near-interfacial V_O defect containing 2 added H atoms, a-Al2O3 on a-InGaZnO4, 0.2 Å from interface 1 on the amorphous InGaZnO4 side by TASK (remark: one site in one model; the passivant doesn't stay bonded at the defect; an unsure charge correction; its depth differs with its charge; the same calculation in HSE06 missed its lab check) => defect level (+4/+2) above E_V of a-InGaZnO4 1.24 eV
near-interface oxygen vacancy in a-SiO2/a-InGaZnO4, structural model 2, 3.4 Å from interface 2 on the amorphous InGaZnO4 side by DFT (r2SCAN) (remark: one site in one model; a metastable level in HSE06; the glass itself may hold the carrier; the same calculation in HSE06 missed its lab check) => defect level (+1/0) above E_V of a-InGaZnO4 1.24 eV